Simulation summary

We ran HSE06-D3(BJ)//r2SCAN+rVV10 with a ωB97M-V cluster correction on the reaction O-H* + Ta(NMe2)5 → O-Ta(NMe2)4* + HNMe2 (first ligand exchange) on a-SiO2 at a surface coverage of 4.1 OH/nm² (1.45 nm² supercell) (remark: r2SCAN+rVV10 missed its lab check on barriers; a barrierless path may exist; a lower path may exist; one patch of a glass that a learned potential made) and found that its activation barrier (from the adsorbed state) is 0.07 eV, its transition-state energy (relative to the separated reactants) is -1.17 eV, its reverse barrier (from the adsorbed products) is 0.86 eV and its overall barrier (largest rise from any state to a later one, desorption included) is 0.38 eV.
We ran r2SCAN+rVV10//rev-vdW-DF2 on the reaction Rh(acac)(cod)* → Rh(cod)* + acac* on Rh(111) precovered with 5.7 CO per nm² (1.57 nm² cell, acac: acetylacetonate, cod: 1,5-cyclooctadiene) (remark: the same calculation in rev-vdW-DF2 missed its lab check on clean surfaces' barriers; DFT didn't follow the whole path; the slab's lower magnetic state isn't used; the clean surface's value is doubtful) and found that its energy of the transition state less that on the clean surface, both relative to the gas is -0.26 eV.
We ran HSE on B at an interstitial site (B_i) in rhombohedral LiNbO3 [R3c] (remark: a lower state may be missing; a less sure level; the host's gap is unsure; this method missed its lab check) and found that its transition level below conduction band (+3/+2) is 0.90 eV.
When an In atom (bonded to 5 O; 2.70 Å from the defect) at an O vacancy (charge +2; the missing O was bonded to 4 In; nearest metals In at 2.1 Å, In at 2.2 Å, In at 2.5 Å, In at 2.7 Å and In at 3.0 Å) in amorphous multicomponent oxide with In, Ga and Zn cations in a mole ratio of 10:1:1 is calculated with r²SCAN (remark: not checked against measurements; a learned potential made the glass; includes a lasting rearrangement of the glass; without the cell's charged background, about 0.2 eV higher per unit of positive charge; with the core hole its sign may differ), the initial-state In 1s binding-energy shift (relative to its element's mean in the defect-free film) is -0.12 eV and the initial-state In 1s binding-energy shift (relative to the same atom without the defect) is -0.22 eV.
When aqueous-phase scission of the silicon–germanium bond in Si(OH)3-GeH3 (a molecular model for SiGe) by the NH2O⁻ ion (3 additional explicit H₂O, etchant at 1 mol L⁻¹, associative reaction path) is calculated with ωB97M-V/SMD//B3LYP-D4 (remark: this method missed its lab check; ωB97M-V's barriers for Ge and SiGe are far above those from measured etch rates), the Gibbs energy barrier at 25 °C (largest rise from the reactants or any minimum reached first) is 41.6 kJ/mol and the log10 of the Eyring rate per bond in s⁻¹ (25 °C, 1 mol/L of etchant) is 5.5.
When a Li substitutional on Ga next to a Mn substitutional on Ga (LiGa–MnGa) in hexagonal GaN (charge -2, spin 2, about Cs symmetry, nucleus: Ga with 4 N at 1.93 to 1.96 Å, 3.23 Å from the atom with the most spin, mean of 2 alike) is calculated with DD-PBE0 on HSE06 geometries, the quadrupole coupling eQVzz/h of ⁶⁹Ga is -7.10 MHz and the net spin on the atom (in its Voronoi cell) is 0.008 electrons.
When a 4-atom Ni cluster on β-Si3N4(10-10) with 4.5 NH2 and 4.5 NH per nm² (lowest form found, unreacted with the surface) is calculated with rev-vdW-DF2 (remark: the same calculation in r2SCAN+rVV10 missed its lab check; an atom lies within the surface), the energy per atom relative to the bulk metal is 1.91 eV.
When a Hf atom (bonded to 4 N, and to O of the surface) of intact adsorbed Hf(NMe2)4 on hydroxylated MgO(111) (13.1 bridging OH/nm²) (adsorbed at a surface density of 1.09 × 10¹⁴ per cm²) is calculated with PBEsol ΔSCF on r2SCAN+rVV10 geometries (remark: its lab check passed, but had no case like this; its calibration, in a metal, may not carry over; less sure for a transition metal in a compound), the core-level Hf 4f7/2 binding energy (from the vacuum level of the adsorbate-free surface, calibrated to one measured line) is 18.46 eV.
When a Sb substitutional on Zn (SbZn) in ordered Mg0.25Zn0.75Se [P-43m] (ordered phase of the alloy) is calculated with DD-RSH-CAM, the transition level above valence band (+3/+2) is 0.41 eV, the transition level below conduction band (+3/+2) is 2.96 eV, the transition level above valence band (+2/+1) is 0.84 eV, the transition level below conduction band (+2/+1) is 2.53 eV, the transition level above valence band (+1/0) is 2.31 eV and the transition level below conduction band (+1/0) is 1.06 eV.
We ran r2SCAN-D4//ωB97X-D3(BJ) on the gas-phase abstraction SiH2I2 + GeH3 → SiH2I + GeH3I (remark: the same calculation in ωB97M-V missed its lab check on activation energies; the saddle lies below the separated products) and found that its activation enthalpy at 298 K (from separated reactants, doublet path) is 4.6 kJ/mol.
When the product complex of the gas-phase protolysis Rh(MeCp)(chd) + CH3CH2OH → Rh(CH3CH2O)(chd) + MeCpH (singlet; MeCpH: 1-methylcyclopentadiene, chd: 1,3-cyclohexadiene) is calculated with r2SCAN-D4//ωB97X-D3(BJ) (remark: not checked against measurements), the enthalpy at 298 K relative to the separated reactants is 65.8 kJ/mol.
We ran r²SCAN on a single La interstitial in amorphous SiOₓ, x = 1.75 (averaged over the lowest-energy site in each cell) (remark: not checked against measurements; the glass is a bond-switching model) and found that its transition level above valence band (+3/+1) is 1.00 eV and its transition level above valence band (+1/0) is 3.62 eV.
We ran r²SCAN on Mg on Ti's site next to interstitial H in tetragonal SrTiO3 [I4/mcm] (charge -1, Cs symmetry, atom: the defect's Mg, with 6 O and 1 H as neighbours) (remark: the perfect host has unstable modes in r2SCAN) and found that its on-site force constant (stiffest axis, with all other atoms held) is 16.3 eV/Å², its on-site force constant (middle axis, with all other atoms held) is 12.9 eV/Å² and its on-site force constant (softest axis, with all other atoms held) is 12.8 eV/Å².
When the band of the rock of SiH3 bonded to Si (mixed with the motion of the slab's own bonds; 4 modes per cell) at the reacting site after the step Si2H6(g) → SiH3* + SiH3* (at the two atoms of one dimer (bare Si and bare Si)) on Si0.5Ge0.5(001)(2×1) with chemisorbed H on all spectator sites (cell area 2.5 nm²) is calculated with rev-vdW-DF2 (remark: not checked against measurements; the product may have lower forms), the infrared intensity (per cell, field normal to the surface) is 0.9 km/mol.
When a Cl atom (bonded to 3 Ta of the surface) of reacted MoO2Cl2 (split into ClMo (on Ta), 2 × O (on Ta) and Cl (on Ta)) on bare θ-TaN(0001), ending in Ta (coverage 1.12 per nm²) is calculated with PBEsol ΔSCF on r2SCAN+rVV10 geometries (remark: its lab check passed, but had no case like this; the surface is metastable, as it has a lower form; other products may be lower), the core-level Cl 2p3/2 binding energy (from the Fermi level, calibrated to one measured line) is 200.19 eV.
When rutile TiO2 with 2 Y for Ti and 1 Mo for Ti in 16 formula units (lowest arrangement found, stress-free, space group P1, the ideal rutile cell's axes a ≤ b) is calculated with GGA-PBEsol (remark: not checked against measurements; the rutile cell is partly reconstructed; the rutile cell can't hold a distortion that may lower it; the cell is polar, so this may be a frozen ferroelectric's response; undoped rutile TiO2 comes out much too soft; includes local shifts around the defects), the ionic polarization from formal charges is 10.1 μC/cm².